Simulation summary

According to PBEsol, the gallium aluminum phosphide Ga5AlP6 (C222) (+2.4% biaxial strain in the (001) plane, other dimensions held) (remark: without LO-TO splitting) has a highest Γ-point phonon frequency of 416 cm^-1. At the PET-OMat-S (machine-learned potential) level, a 2D slab of bismuth(III) sulfide (+1% biaxial strain in its plane) (remark: without LO-TO splitting) shows a highest Γ-point phonon frequency of 287 cm^-1.